First-principles data

compound; symmetry; functional; result; experiment
BaCu2S2; I4/mmm; DFT (r2SCAN); electronic dielectric permittivity εel (r2SCAN meta-GGA) 8.36; -
half-Heusler SnPtU; -; DFT (r2SCAN); magnetization M 0.00 μ_B/atom; -
Nb₂Ta₃S₂; I4/mmm; DFT (r2SCAN); computed band-gap energy 0.00 eV; -
cubic TbH₃; -; DFT-PBE; "D_calc 7.67 g/cm³; formation energy with respect to competing phases 64 meV atom⁻¹; density of states at the Fermi level 0.08 per eV per atom"; TbH3 (hexagonal, P-3c1): density = 6.81 g/cm³